monoclinic barium carbonate; r2SCAN; ρ 4.192 g/cm^3; average distance from each atom to its closest neighbor 1.575 Å; unit cell dimension a 4.545 Å; b-axis length 5.307 Å; c 6.838 Å; angle β between the conventional lattice vectors a and c 108.6 °; vs expt.: BaCO3 (witherite, Pnma): density 4.3 g/cm³